With transition-state theory on optB88-vdW//r2SCAN+rVV10 (no better than guessing on published processes), we obtain for the initial uptake of tricarbonyl(2,3-dimethylbutadiene)ruthenium with no inhibitor on bare NiSi(010), in the setting Pnma, whose b is the shortest axis versus methylated amorphous SiO2 (a model of SiOCH), with 2.8 Si-CH3 and 1.4 OH per nm² (precursor pressure of 10 Pa) (remark: r2SCAN+rVV10 missed its lab check on sticking probabilities; first steps on ideal surfaces, not a film's selectivity; one patch of a glass that a learned potential made; the limits are for a further step that takes 1 s or no time; the slab has a lower form; the slab may have a lower form; this approach missed its lab check on selectivity; uptake on SiOCH may be too low) a lower limit of log10 of the uptake rate on NiSi(010) over that on SiOCH at 250 °C of 9.4, a lower limit of log10 of the uptake rate on NiSi(010) over that on SiOCH at 350 °C of 6.8, an upper end of the estimated range of log10 of the NiSi(010)-to-SiOCH uptake rate ratio at 250 °C of 11.2 and an upper end of the estimated range of log10 of the NiSi(010)-to-SiOCH uptake rate ratio at 350 °C of 11.7.